Crystal & Space group & Functional & E$_{hull}$ [meV per atom] & Cohesion energy [eV/atom] & Crystal density [g/cc] & Formation energy with SOC [eV/atom] \\
\hline
AuZnAg$_2$F$_6$ & P$\bar{1}$ & r2SCAN & 80 & 3.12 & 7.20 & -1.528 \\